At the PET-MAD-S 1.6 (machine-learned potential) level, B4PAsSb2 (No. 25) shows a ΔH_f of 0.09 eV/atom.
According to PET-OMat-S (machine-learned potential), Pd4In3Sn3 (P-1) has a ΔH_f of -0.41 eV/atom.
According to DFT-r2SCAN, CrGe2 (No. 180) has a ΔH_f of 0.24 eV/atom.
According to MACE-MPA-0 (machine-learned potential), Ta5WV4 (No. 123) has a ΔH_f of -0.01 eV/atom.
At the DFT-PBEsol level, SrHfP2O8 (No. 164) shows a ΔH_f of -2.94 eV/atom.
According to vdW-DF-cx, Fe6NO (No. 148) (remark: doubtful: it includes the strain energy of another functional's geometry) has a ΔH_f of -0.25 eV/atom.
According to rev-vdW-DF2, LuInAl2O6 (No. 123) has a ΔH_f of -2.71 eV/atom.
At the vdW-DF-cx level, TiCo2Al5 (I4/mmm) shows a ΔH_f of -0.51 eV/atom.
At the DFT-r2SCAN level, Sc6Ru3Pd2 (No. 71) shows a ΔH_f of -0.68 eV/atom.
According to DFT (LDA), MoRuIrO6 (No. 164) (P-3m1 ordering, 33% unlike pairs) (remark: not the ground state; doubtful: it includes the strain energy of another functional's geometry) has a ΔH_f of -1.43 eV/atom.
According to DFT-PBEsol, AuBiO2 (C2/m) (remark: doubtful) has a ΔH_f of -0.76 eV/atom.
According to DFT (LDA), Hf4SnC2As (No. 187) has a ΔH_f of -0.98 eV/atom.
At the DFT-r2SCAN level, Cu5Ni (No. 123) (remark: doubtful: it includes the strain energy of another functional's geometry) shows a ΔH_f of 0.02 eV/atom.
At the RPA@r²SCAN level, AgBGeO4 (No. 82) shows a ΔH_f of -1.74 eV/atom.
According to SevenNet-0 (machine-learned potential), Ag2HgGeS2Se2 (Fmm2) has a ΔH_f of -0.22 eV/atom.
At the vdW-DF2 level, CSe2 (R-3c) shows a ΔH_f of 0.51 eV/atom.